{"formula": "Cu6Zn3As4S12", "sg": "R3", "case": "(11-20) surface, ending in S over Cu and ZnS, from the bulk band edges", "xc": "r²SCAN", "VBM depth below vacuum [eV]": 5.18}
{"formula": "monoclinic AgTiO(AsO₄)", "sg": "C2/c", "case": "(11-1) facet, outermost layer O, subsurface Ti, from the bulk band edges", "xc": "HSE06", "VBM depth below vacuum [eV]": 7.08}